Simulation summary

α-aluminum oxide (space group No. 167), Mg–Si complex (Mg_{Al}–Si_{Al}), charge -1, spin 1/2, about C1 symmetry, nucleus: O with 1 Si at 1.74 Å and 3 Al at 1.87 to 2.12 Å, 1.74 Å from the atom with the most spin by r²SCAN on HSE06 geometries (remark: this charge is never the stable one) -> ¹⁷O quadrupole coupling constant -3.05 MHz, Voronoi spin population of the atom 0.053 electrons
m-hafnia, Ca substituting for Hf (Ca_{Hf}), charge -1, spin 1/2, about C1 symmetry, nucleus: O with 3 Hf at 2.04 to 2.19 Å, 2.74 Å from the atom with the most spin by DD-PBE0 on HSE06 geometries (remark: this charge is never the stable one; the sign means little, as η is near 1) -> ¹⁷O quadrupole coupling constant -1.44 MHz